Calculated properties

Calculations on NiIr2O6 (space group P4_2/mnm) with r2SCAN meta-GGA yield a site-averaged Ni spin moment (incl. induced contributions) of 1.69 μ_B. With r2SCAN+rVV10, we obtain for C4H5GdN2O7S (space group P2_1/c) a site-averaged Gd spin moment (incl. induced contributions) of 7 μ_B. With r2SCAN meta-GGA, we obtain for CaNbF6 (space group C2) a site-averaged Nb spin moment (incl. induced contributions) of 1 μ_B. Calculations on Mg2MnBr6 (space group P-31m) with r2SCAN+U+rVV10 yield a site-averaged Mn spin moment (incl. induced contributions) of 5 μ_B. Calculations on CaIr2O6 (space group P-31m) with r2SCAN meta-GGA yield a site-averaged Ir spin moment (incl. induced contributions) of 1.74 μ_B. Calculations on GdS2 (space group P2_1/c) with r2SCAN meta-GGA yield a site-averaged Gd spin moment (incl. induced contributions) of 7 μ_B. With r2SCAN+U, we obtain for FeAsO4 (space group I-4) a site-averaged Fe spin moment (incl. induced contributions) of 5 μ_B. With r2SCAN+U+rVV10, we obtain for NH4Ni(HCO2)Cl2 (space group C2/c) a site-averaged Ni spin moment (incl. induced contributions) of 2 μ_B. Calculations on Hf4Fe2In5 (space group P2/m) with r2SCAN meta-GGA yield a site-averaged Fe spin moment (incl. induced contributions) of 0.90 μ_B. With r2SCAN meta-GGA, we obtain for KFeSe2 (space group C2/c) a site-averaged Fe spin moment (incl. induced contributions) of 4.09 μ_B. Calculations on Sr3Cu2O5 (space group Immm) with r2SCAN meta-GGA yield a site-averaged Cu spin moment (incl. induced contributions) of 0.58 μ_B. Calculations on ordered Cs2K0.5Li0.5FeF6 (space group R-3m) with r2SCAN+U yield a site-averaged Fe spin moment (incl. induced contributions) of 5 μ_B. With r2SCAN meta-GGA, we obtain for GdScO3 (space group R-3) a site-averaged Gd spin moment (incl. induced contributions) of 7 μ_B. With r2SCAN meta-GGA, we obtain for FrFe2S3 (space group Cmcm) a site-averaged Fe spin moment (incl. induced contributions) of 3.72 μ_B. With r2SCAN+U, we obtain for CrSnMoO6 (space group P4_2nm) a site-averaged Cr spin moment (incl. induced contributions) of 3 μ_B and a site-averaged Mo spin moment (incl. induced contributions) of 1 μ_B. With r2SCAN meta-GGA, we obtain for W8Mn (space group I4/mmm) a site-averaged Mn spin moment (incl. induced contributions) of 2.42 μ_B. Calculations on Tc2O2F3 (space group C2/c) with r2SCAN meta-GGA yield a site-averaged Tc spin moment (incl. induced contributions) of 1.3 μ_B. With r2SCAN+U, we obtain for Eu2TeF2 (space group I4/mmm) a site-averaged Eu spin moment (incl. induced contributions) of 6.99 μ_B. Calculations on Hf2Co2Ni (space group Immm) with r2SCAN meta-GGA yield a site-averaged Co spin moment (incl. induced contributions) of 0.43 μ_B. Calculations on CoFeF4 (space group Pnc2) with r2SCAN+U yield a site-averaged Co spin moment (incl. induced contributions) of 3 μ_B and a site-averaged Fe spin moment (incl. induced contributions) of 4 μ_B. With r2SCAN meta-GGA, we obtain for Hf6FeSi2 (space group P-62m) a site-averaged Fe spin moment (incl. induced contributions) of 2.31 μ_B. With r2SCAN+U+rVV10, we obtain for NiNCl2 (space group C2/m) a site-averaged Ni spin moment (incl. induced contributions) of 2 μ_B. Calculations on VSb3(PO4)6 (space group P1) with r2SCAN+U yield a site-averaged V spin moment (incl. induced contributions) of 2 μ_B. With r2SCAN meta-GGA, we obtain for ZrTiSi (space group P4/nmm) a site-averaged Ti spin moment (incl. induced contributions) of 0.82 μ_B. Calculations on KCo(HCO2)3 (space group P6322) with r2SCAN+U yield a site-averaged Co spin moment (incl. induced contributions) of 3 μ_B. With r2SCAN meta-GGA, we obtain for Ta3VRu4 (space group Pmmm) (remark: With all its spins parallel, the crystal lies 11 meV per spin above this order in r2SCAN, which is far less than in the model. So its spins don't follow the model, and none of these values can be relied on) a site-averaged V spin moment (incl. induced contributions) of 2.64 μ_B. Calculations on CoPt(NH3)4(C2O4)2·4H2O (space group I222) with r2SCAN+U+rVV10 yield a site-averaged Co spin moment (incl. induced contributions) of 3 μ_B. With r2SCAN+U, we obtain for Mg2TaVO6 (space group R3) a site-averaged V spin moment (incl. induced contributions) of 2 μ_B. With r2SCAN meta-GGA, we obtain for Ra3Tc2O9 (space group R-3m) a site-averaged Tc spin moment (incl. induced contributions) of 1 μ_B. Calculations on Sm2Fe2O3Se2 (space group I4/mmm) with r2SCAN meta-GGA yield a site-averaged Fe spin moment (incl. induced contributions) of 4 μ_B. Calculations on Ca2Co2Ga3 (space group C2/m) with r2SCAN meta-GGA yield a site-averaged Co spin moment (incl. induced contributions) of 0.81 μ_B. Calculations on TlCrBr4 (space group C2/c) with r2SCAN+U+rVV10 yield a site-averaged Cr spin moment (incl. induced contributions) of 3 μ_B.